We ran DFT (PBEsol) on a (11-20) slab of SnGeSTe (R3m) (8.3 Å thin film) and found that its surface energy σ is 0.29 J/m^2.
We ran DFT (PBEsol) on a (11-20) slab of LaRu3SiSb (P-6m2) (11.5 Å thin film) and found that its surface energy σ is 1.64 J/m^2.
When the (100) surface of TiAg (P4/nmm) (8.5 Å film) is calculated with SevenNet-0 (machine-learned potential), the surface energy σ is 1.42 J/m^2.
We ran DFT (PBEsol) on the (10-10) surface of PtCu5 (P-3m1) (9.1 Å film) and found that its surface energy σ is 1.82 J/m^2.
We ran DFT (PBE) on a (010) slab of Ti2SiGe (C2/m) (5.5 Å thin film) (remark: doubtful: it includes the strain energy of another functional's geometry) and found that its surface energy σ is 1.53 J/m^2.
We ran PET-OMat-S (machine-learned potential) on the (110) surface of AlRhCo2 (Pmmm) (6.3 Å film) and found that its surface energy σ is 1.57 J/m^2.
When a (001) slab of rocksalt NbC (11.1 Å thin film) is calculated with RPBE (remark: doubtful: it includes the strain energy of another functional's geometry), the surface energy σ is 1.21 J/m^2. In the lab, NbC (Fm-3m) shows a mean surface energy of 2.35 J/m².
We ran SevenNet-l3i5 (machine-learned potential) on a (001) slab of MoAl12 (Im-3) (7.5 Å thin film) and found that its surface energy σ is 0.98 J/m^2.
We ran PET-OMat-S (machine-learned potential) on a (11-20) slab of Na2TaNbO6 (R-3) (11.0 Å thin film) and found that its surface energy σ is 0.80 J/m^2.
When a (110) slab of GeSiO4 (C222_1) (10.0 Å thin film) is calculated with DFT (PBEsol), the surface energy σ is 0.99 J/m^2.
When a (11-20) slab of AsP (R3m) (10.9 Å thin film) is calculated with DFT (PBEsol), the surface energy σ is 0.71 J/m^2.
We ran PET-OMat-S (machine-learned potential) on the (001) surface of Fe2Co (Fmmm) (12.1 Å film) and found that its surface energy σ is 2.53 J/m^2.
We ran PW91 on a (11-20) slab of AlBAs2 (R3m) (16.4 Å thin film) (remark: doubtful: it includes the strain energy of another functional's geometry) and found that its surface energy σ is 0.48 J/m^2.
When the (110) surface of RuNiAl3 (I4mm) (8.7 Å film) is calculated with DFT (PBE), the surface energy σ is 1.53 J/m^2.
When the (100) surface of Li2CaGeO4 (I-42m) (12.8 Å film) is calculated with MACE-MPA-0 (machine-learned potential), the surface energy σ is 0.99 J/m^2.
We ran DFT (PBE) on a (001) slab of FeB4 (Pnnm) (7.5 Å thin film) (remark: doubtful) and found that its surface energy σ is 2.52 J/m^2.
We ran PET-OMat-S (machine-learned potential) on a (001) slab of ZrGeO4 (I4_1/a) (10.7 Å thin film) and found that its surface energy σ is 0.85 J/m^2.
We ran DFT (LDA) on the (0001) surface of Ni2In3 (P-3m1) (5.3 Å film) (remark: doubtful: it includes the strain energy of another functional's geometry) and found that its surface energy σ is 1.25 J/m^2.
When a (100) slab of Y2Si3N4O3 (P-42_1m) (7.6 Å thin film) is calculated with DFT (PBE) (remark: doubtful: it includes the strain energy of another functional's geometry), the surface energy σ is 2.41 J/m^2.
When the (010) surface of Mg2SnS3 (Immm) (13.7 Å film) is calculated with DFT (r2SCAN), the surface energy σ is 0.22 J/m^2.
We ran DFT (PBE) on a (010) slab of Ga3AlP2As2 (Cm) (3.9 Å thin film) (remark: doubtful: it includes the strain energy of another functional's geometry) and found that its surface energy σ is 0.52 J/m^2.
We ran DFT (PBE) on a (10-10) slab of PbCdSSe (P6_3mc) (7.1 Å thin film) and found that its surface energy σ is 0.10 J/m^2.
When a (010) slab of NaCuO2 (C2/m) (6.9 Å thin film) is calculated with DFT (PBE), the surface energy σ is 1.60 J/m^2.
When a (100) slab of LaCu2Ge2 (I4/mmm) (6.3 Å thin film) is calculated with SevenNet-0 (machine-learned potential), the surface energy σ is 0.96 J/m^2.